## an O vacancy holding one H in amorphous InGaZnO4 of low density (4.75 g/cm³), charge +1, with H bonded to Ga at 1.71 Å, In at 2.06 Å, and 2.65 Å from the nearest O
r²SCAN results
remark: a learned potential made the glass; this method's wavenumbers just missed their lab check
highest harmonic wavenumber of H: 1357 cm-1
Bader charge of H: -0.48 e